- monoclinic HfO$_{2}$($\bar{1}$11), initially bare, with 0.8 HBr per nm² added, recoil ejection of OH from the surface, whole OH group kicked along the outward surface normal, 2 O–Hf bonds to the surface, group's O atom 1.11 Å below the topmost atom, 1.31 nm² cell, 0 K: HSE06 on r2SCAN geometries (remark: not checked against measurements) energy to remove a neutral OH fragment to infinity without any relaxation 6.30 eV
- Si(110):H (1 H per top Si) + 3.2 HCl/nm², recoil ejection of H from the surface, H recoil perpendicular to and away from the surface, site 0.97 Å below the outermost atom, 1 H–Si surface bond, cell area 1.25 nm², 0 K: r2SCAN molecular dynamics (remark: not checked against measurements) estimated outward kinetic energy E$_{k}$ retained by the hydrogen atom after ejection by a recoil of 4.168 eV 0.12 eV, estimated outward kinetic energy E$_{k}$ retained by the hydrogen atom after ejection by a recoil of 5.515 eV 1.59 eV
- amorphous In-Ga-Zn oxide (In:Ga:Zn = 3:1:1), O atom (bonded to 2 In and 1 Zn; 2.22 Å from the defect) at an O vacancy (charge +2; the missing O was bonded to 2 In and 2 Zn; nearest metals Zn at 2.1 Å, In at 2.2 Å, In at 2.4 Å, Zn at 3.1 Å and In at 3.8 Å): DFT (r2SCAN) (remark: not checked against measurements; a learned potential made the glass; without the cell's charged background, about 0.2 eV higher per unit of positive charge; with the core hole its sign may differ) initial-state O 1s core-level binding energy shift relative to the O average in the defect-free film 0.41 eV, initial-state O 1s core-level binding energy shift relative to the same atom in the defect-free structure 0.49 eV
- α-alumina, defect pair of calcium substituting for aluminum and nitrogen substituting for oxygen (Ca$_\text{Al}$–N$_\text{O}$), charge +1, spin 1/2, about C1 symmetry, nucleus: Ca with 5 O at 2.09 to 2.50 Å and 1 N at 2.40 Å, part of the defect, 2.4 Å from the atom with the most spin: PBEsol on HSE06 geometries (remark: this charge is never the stable one) ⁴³Ca nuclear quadrupole coupling constant -5.90 MHz, local spin population from Voronoi analysis 0.001 electrons
- niobium diboride (P6/mmm), vacancy-assisted zinc migration, substituting for Nb, as a complex with a vacant Nb site: PBEsol on r2SCAN geometries (remark: not checked against measurements) impurity–vacancy binding energy (positive if attractive) 0.05 eV
- a single Sb adatom on bare TaC(100): transition-state theory on r2SCAN+rVV10 (remark: this method missed its lab check on barriers) single-path hopping rate in the most favourable direction at 25 °C 3.6e-05 s⁻¹, single-path hopping rate in the most favourable direction at 100 °C 0.073 s⁻¹, single-path hopping rate in the most favourable direction at 250 °C 430 s⁻¹, single-path hopping rate in the most favourable direction at 400 °C 53000 s⁻¹
- gaseous SeBr, name: selenium monobromide: binary-encounter-Bethe (BEB) theory on G0W0 levels//ωB97X-D3(BJ) (remark: not checked against measurements) rate coefficient for ionization by electron impact (Maxwell–Boltzmann distribution, k_BT_e = 2 eV) 4.2e-16 m³/s, rate coefficient for ionization by electron impact (Maxwell–Boltzmann distribution, k_BT_e = 3 eV) 3e-15 m³/s, rate coefficient for ionization by electron impact (Maxwell–Boltzmann distribution, k_BT_e = 5 eV) 1.7e-14 m³/s, rate coefficient for ionization by electron impact (Maxwell–Boltzmann distribution, k_BT_e = 10 eV) 7.6e-14 m³/s
- 5-layer WSe$_{2}$ in AbA CaC BcB CaC AcA stacking, stacking sequence read from the bottom up, capital letters denote anions: optB86b-vdW (remark: not checked against measurements; sensitive to the choice of valence shells) interlayer binding energy per interface 24.98 meV/Å^2